DFT results

## In2SeS in Cm, sheet, 1 layer
PBE+D3(BJ) results
ΔHf: -0.48 eV/atom

## Cd3ZnTe2Se2 in Cmm2
DFT-PBEsol results
electron effective mass m*: 0.06 m₀

## zincblende Si0.5Ge0.5, (1 1 0) surface, 3.9 Å layer with hydrogen surface passivation
WC results
ionization potential (IP): 4.73 eV

## In2AlAs2Sb in P3m1
DFT-PBEsol results
ΔHf: -0.18 eV/atom